monazite-type SrSeO4, (001)-oriented surface, 10.4 Å film
functional: PBEsol+D3(BJ)
remark: doubtful: it includes the strain energy of another functional's geometry
surface energy: 0.6 J/m2